DFT results

Al4P3As in Amm2, #38 | GGA-PBE | polycrystalline P-wave velocity: 7.226 km/s | polycrystalline transverse sound velocity: 4.123 km/s | Debye characteristic temperature from elastic data: 490.6 K
SnGeSi4 in I-4m2, 1 + 1 superlattice | vdW-DF | polycrystalline P-wave velocity: 6.004 km/s | polycrystalline transverse sound velocity: 3.700 km/s | Debye characteristic temperature from elastic data: 418.4 K
fluorite-type SrCl2 in Fm-3m | LDA | polycrystalline P-wave velocity: 4.437 km/s | polycrystalline transverse sound velocity: 2.164 km/s | Debye characteristic temperature from elastic data: 242.9 K [experiment: longitudinal speed of sound = 4.284 km/s (fluorite, 298 K, isotropic Hill average from single-crystal constants, Brillouin scattering elastic constants), transverse speed of sound = 2.173 km/s (fluorite, 298 K, isotropic Hill average from single-crystal constants, Brillouin scattering elastic constants), Debye temperature = 236.7 K (fluorite, single crystal, 298 K, from elastic constants, isotropic Hill average from single-crystal elastic constants, Brillouin scattering)]
CaH2 in Fm-3m, #225 | PBE+D3(BJ) | polycrystalline P-wave velocity: 7.103 km/s | polycrystalline transverse sound velocity: 4.306 km/s | Debye characteristic temperature from elastic data: 605.6 K